We ran PBEsol ΔSCF on r2SCAN geometries on the yttrium-sodium pair (Y_Ca–Na_Ca) in CaF2 (space group No. 225) (charge 0, atom: Y with 8 F at 2.22 to 2.30 Å, part of the defect) (remark: such values missed their lab check, which had only other elements) and found that its core-level Y 3d binding-energy shift (relative to Y on Ca's site at charge +1) is -0.56 eV.

When the vacancy-yttrium pair (v_O–Y_Hf) in monoclinic HfO2 (charge +1, on the O site with 3 Hf at 2.04 to 2.14 Å, atom: Y with 6 O at 2.15 to 2.30 Å, part of the defect) is calculated with HSE06 ΔSCF on r2SCAN geometries (remark: such values missed their lab check, which had only other elements), the core-level Y 3d binding-energy shift (relative to Y on Hf's site at charge -1) is 0.96 eV.

We ran HSE06 ΔSCF on r2SCAN geometries on the zinc-yttrium pair (Zn_Al–Y_Al) in corundum (Al2O3) (charge -1, atom: Y with 6 O at 2.04 to 2.33 Å, part of the defect) (remark: such values missed their lab check, which had only other elements) and found that its core-level Y 3d binding-energy shift (relative to Y on Al's site at charge 0) is -0.53 eV.

We ran r2SCAN ΔSCF on scandium incorporated on the yttrium sublattice (Sc_Y) in cubic Y2O3 (space group No. 206) (charge 0, on the Y site with 6 O at 2.28 Å, atom: Y with 6 O at 2.24 to 2.34 Å, 4.0 Å from the defect) (remark: such values missed their lab check, which had only other elements) and found that its core-level Y 3d binding-energy shift (relative to the same site in the perfect crystal) is 0.01 eV, its core-level Y 3d binding-energy shift (relative to the mean over Y's sites in the perfect crystal) is -0.02 eV, its initial-state part of the Y 3d shift (relative to the same site in the perfect crystal) is 0.02 eV and its final-state (screening) part of the Y 3d shift (relative to the same site in the perfect crystal) is -0.01 eV.

When the yttrium-boron pair (Y_Hf–B_Si) in zircon-type HfSiO4 (charge 0, atom: Y with 8 O at 2.18 to 2.64 Å, part of the defect) is calculated with PBEsol ΔSCF on r2SCAN geometries (remark: such values missed their lab check, which had only other elements), the core-level Y 3d binding-energy shift (relative to Y on Hf's site at charge -1) is 0.76 eV.

We ran r2SCAN ΔSCF on Y on Al's site next to interstitial N in wurtzite AlN (space group P63mc) (charge -3, atom: Y with 5 N at 2.13 to 2.40 Å, part of the defect) (remark: such values missed their lab check, which had only other elements) and found that its core-level Y 3d binding-energy shift (relative to Y on Al's site at charge 0) is -1.86 eV, its initial-state part of the Y 3d shift (relative to Y on Al's site at charge 0) is -1.70 eV and its final-state (screening) part of the Y 3d shift (relative to Y on Al's site at charge 0) is -0.16 eV.